Simulation summary

Formula & Symmetry & System & Theory & Remark & Result \\
\hline
Ga$_6$Sr & P4/mmm & - & WC & - & density of states within about 0.4 eV of the Fermi level 0.307 states/eV per atom \\
ordered Hg$_{0.75}$Zn$_{0.25}$S & - & (010) thin film, ~8 Å thick, indexed on the ordered crystal's axes, outermost S replaced by Se & HSEsol & - & theoretical smallest direct gap 1.760 eV \\
ordered Cs$_{1.5}$Rb$_{0.5}$TlCl$_5$ & Pmm2 & - & PET-MAD-S 1.6 (machine-learned potential) & - & highest zone-centre vibration of the computed cell 300.3 cm⁻¹ \\
ordered SrSi$_{0.5}$Ge$_{0.5}$S$_3$ & Fm$\bar{3}$m & - & GGA-PBEsol & - & bulk modulus 70 GPa \\
Al$_2$C$_4$Ta$_5$W & P$\bar{3}$m1 & Ta$_{\mathrm{i}}^{0}$ center, 48-atom simulation cell, with respect to the elemental phases & MACE-MPA-0 (machine-learned potential) & doubtful: the cells may differ in a second way, such as a distortion that only some of them made, so their differences needn't come from the stated change & defect formation energy 1.48 eV \\
CuMnSe$_2$Tl & I$\bar{4}$m2 & Bi$_{\mathrm{Mn}}$ center, 1 of 5 replaced & PBEsol+DMFT & not the ground state & largest lasting moment of a d shell in the paramagnet 4.691 μB; largest instantaneous moment of a d shell 4.725 μB \\
MnS$_2$ & P6$_3$mc & two-dimensional (2D) nanosheet, 1L & MS1 & - & ionization energy 5.64 eV \\
Ca$_5$Sb$_3$ & P6$_3$/mcm & In$_{\mathrm{Sb}}$ center, 1 of 12 replaced & PET-MAD-S 1.6 (machine-learned potential) & - & substitution energy 1.86 eV \\
Ag2Cu7 & R-3 & Pt substituting for Cu (next to 6 Ag and 6 Cu), 1 in 28 & r²SCAN & - & density of states within about 0.4 eV of the Fermi level 0.287 states/eV per atom \\
AlAu$_4$ & Cmmm & (010) face, 9.7 Å slab & r2SCAN+SOC & - & density of states within about 0.2 eV of the Fermi level 0.325 states/eV per atom \\
AgPtZr$_4$ & P4/mmm & (101) face, 9.5 Å slab & r2SCAN+SOC & - & density of states within about 0.2 eV of the Fermi level 0.796 states/eV per atom \\
Mo$_2$Ta$_3$W & - & (100) thin film, ~9 Å thick, indexed on the ordered crystal's axes, outermost Mo replaced by Cr & HSE & doubtful & density of states within about 0.2 eV of the Fermi level 0.596 states/eV per atom \\
Br$_2$CY$_2$ & R$\bar{3}$m & two-dimensional (2D) nanosheet, 2L & TASK & - & electron affinity 4.21 eV \\
In$_2$S$_2$Se$_2$Zn & P1 & P$_{\mathrm{S}}$ center (site 2 of 2), 1 of 10 replaced & r²SCAN & - & lattice constant a 5.604 Å; lattice constant b 5.656 Å; lattice constant c 6.948 Å; mean distance from the doped site to its 3 nearest neighbours 2.462 Å; change in volume per atom 0.473 % \\
CaScSe$_2$ & P4/nmm & (100) face, 6.0 Å slab & r²SCAN & - & theoretical band gap 0.00 eV \\
Al$_3$Ca$_2$Cu$_7$ & P2/m & Al$_{\mathrm{Cu}}^{0}$ center (site 1 of 5), 24-atom simulation cell, with respect to the elemental phases & GGA-PBEsol & - & defect formation energy -0.40 eV \\